DFT results

rhombohedral Li₂CuAlAs₂ (R3m, rhombohedral), (112̄0)-oriented surface, 4.1 Å thick film | PBEsol | conduction band minimum below the vacuum level: 2.74 eV
wurtzite GaP (P63mc), (10-10) surface, 6.6 Å film | PBE | conduction band minimum below the vacuum level: 3.81 eV [experiment: GaP (cubic, F-43m): electron affinity 4 eV]
rutile magnesium fluoride, (100)-oriented surface, 9.3 Å thick film | PBEsol | conduction band minimum below the vacuum level: 3.06 eV
2H-WSSe (P63mc), sheet, 1 layer | HSE06@PBE (remark: doubtful) | conduction band minimum below the vacuum level: 3.64 eV